Calculated properties

tungsten atom in place of scandium at the Σ5 [001](210) symmetric tilt grain boundary in L12 Al3Sc (preferred segregation site, areal solute density 1/1.12 nm⁻²) was studied in r²SCAN, where its d_min(W-Al) at the W solute equals 2.66 Å and its W solute Voronoi volume equals 16.3 Å3.